monoclinic ErTmAu2 intermetallic [P2_1/m, monoclinic]
functional: DFT (r2SCAN)
mean atomic volume: 22.7 Å^3/atom

orthorhombic VMn8Si2B9 [Cmcm, orthorhombic]
functional: DFT (r2SCAN)
mean atomic volume: 8.7 Å^3/atom

BiTcO5 [P212121]
functional: DFT (r2SCAN)
mean atomic volume: 17.7 Å^3/atom

RaSi2S5 [I-42d]
functional: DFT (r2SCAN)
mean atomic volume: 26.3 Å^3/atom

Li2NiZnSb2 [F-43m]
functional: DFT (r2SCAN)
mean atomic volume: 18.4 Å^3/atom

trigonal Sr5Ir2O9 (strontium iridium oxide) [P321, trigonal]
functional: r2SCANh
mean atomic volume: 14.3 Å^3/atom

orthorhombic Cs3WAsSe3 [Pnma, orthorhombic]
functional: DFT (r2SCAN)
mean atomic volume: 39.8 Å^3/atom

hexagonal Y3Sc2Ge3 (yttrium scandium germanide) [P6_3/mcm, hexagonal]
functional: revTPSS
mean atomic volume: 22.5 Å^3/atom

rhombohedral MgZnSiO4 [R-3, rhombohedral]
functional: DFT (r2SCAN)
mean atomic volume: 12.4 Å^3/atom

triclinic TlPbCdIn5(OH)16F8 [P-1, triclinic]
functional: HSE06+D3
mean atomic volume: 10.6 Å^3/atom

monoclinic W8N12H [Cm, monoclinic], non-spin-polarized
functional: DFT (r2SCAN)
mean atomic volume: 10.4 Å^3/atom

monoclinic Y3C2 (yttrium carbide) [C2/m, monoclinic]
functional: DFT (r2SCAN)
mean atomic volume: 20.5 Å^3/atom